According to HSE06 on r²SCAN geometries, 3C-SiC:Pb (F-43m, 1.56% of C sites, [Pb] = 7.6×10²⁰ cm⁻³) (periodic neutral impurities, r2SCAN lattice of the undoped host, spin-orbit coupling neglected) (remark: not checked against measurements) has a theoretical mean energy of the second-lowest impurity band in the gap (above the valence band edge) of 1.27 eV, a theoretical bottom of the second-lowest impurity band in the gap (above the valence band edge) of 1.18 eV, a theoretical top of the second-lowest impurity band in the gap (above the valence band edge) of 1.42 eV, a filling of the second-lowest impurity band in the gap of 100 %, a share on Pb of the second-lowest impurity band in the gap of 31 % and a share on Pb's neighbors of the second-lowest impurity band in the gap of 21 %. According to DFT-r2SCAN, Zn₂SnO₄ (P₄₁₂₂) with 12.5% of the Zn sites occupied by Hf (3.1×10²¹ cm⁻³) (charge-neutral periodic doping, site bonded to 6 oxygen atoms, cell fixed to the undoped r2SCAN lattice, dopant site symmetry 1, no spin-orbit interaction) (remark: not checked against measurements; another form is close in energy, and other methods may prefer it) has a theoretical mean energy of the second-lowest impurity band in the gap (above the valence band edge) of 2.40 eV, a theoretical bottom of the second-lowest impurity band in the gap (above the valence band edge) of 1.43 eV, a theoretical top of the second-lowest impurity band in the gap (above the valence band edge) of 2.80 eV, a filling of the second-lowest impurity band in the gap of 100 %, a share on Hf of the second-lowest impurity band in the gap of 2 % and a share on Hf's neighbors of the second-lowest impurity band in the gap of 39 %. According to DFT-r2SCAN, selenium-doped In₂O₃ (Ia-3) containing 9.5×10²⁰ cm⁻³ of substitutional Se_O (2.08% of that sublattice) (periodic neutral impurities, r2SCAN lattice of the undoped host, spin-orbit coupling neglected) (remark: not checked against measurements) has a theoretical mean energy of the second-lowest impurity band in the gap (above the valence band edge) of 0.71 eV, a theoretical bottom of the second-lowest impurity band in the gap (above the valence band edge) of 0.69 eV, a theoretical top of the second-lowest impurity band in the gap (above the valence band edge) of 0.73 eV, a filling of the second-lowest impurity band in the gap of 100 %, a share on Se of the second-lowest impurity band in the gap of 29 % and a share on Se's neighbors of the second-lowest impurity band in the gap of 7 %. According to HSE06 on r²SCAN geometries, the 3C polytype of SiC (F-43m) with lead substituting for 3.12% of the carbon at a dopant density of 1.5×10²¹ cm⁻³ (periodic neutral impurities, r2SCAN lattice of the undoped host, spin-orbit coupling neglected) (remark: not checked against measurements; the valence band edge is ill-defined) has a theoretical mean energy of the second-lowest impurity band in the gap (above the valence band edge) of 1.14 eV, a theoretical bottom of the second-lowest impurity band in the gap (above the valence band edge) of 0.95 eV, a theoretical top of the second-lowest impurity band in the gap (above the valence band edge) of 1.29 eV, a filling of the second-lowest impurity band in the gap of 100 %, a share on Pb of the second-lowest impurity band in the gap of 31 % and a share on Pb's neighbors of the second-lowest impurity band in the gap of 21 %.